Computed values

With r2SCAN, we obtain for Ge_3≡Ge• plus OH near the Ge(001) interface with HfO2 (0.6 Å into the Ge from interface 2, the lower (001) face of Ge against HfO2) (remark: one site in one model; shallow levels aren't counted; a lower structure may be missing; the passivant also bonds to other atoms; a nearby site is lower; a lower state of another sort isn't counted; its depth differs with its charge) a stable charge across the gap of Ge of 0.00 e.